{"formula": "O_i near the SiO2/4H-SiC interface, polar (0001) and (000-1) faces", "case": "3.1 Å into the amorphous SiO2 from interface 1, the Si face, (0001), of 4H-SiC against SiO2, bonded to 1 O + 1 Si at charge 0, bonded to 2 Si at charge -2", "xc": "HSE06", "remark": "one site in one model", "spin-only total magnetic moment of the supercell, charge state -2 [μ_B]": 0.00, "length of the shortest bond formed by the O atom, with Si, charge state -2 [Å]": 1.610, "IAO partial charge on O (charge state -2) [e]": -0.96}
{"formula": "O vacancy near the interface of HfO2/SiO2 on the Si(110) substrate", "case": "SiO2 side of interface 1 between the upper Si(110) surface and amorphous SiO2, depth 1.9 Å, site coordinated to 2 Si", "xc": "HSE06", "remark": "one site in one model", "spin-only total magnetic moment of the supercell, charge state +1 [μ_B]": 1, "smallest Si-Si interatomic distance across the vacant site (charge state +1) [Å]": 3.95, "largest local magnetic moment by Hirshfeld analysis, on Si, charge state +1 [μ_B]": 0.52}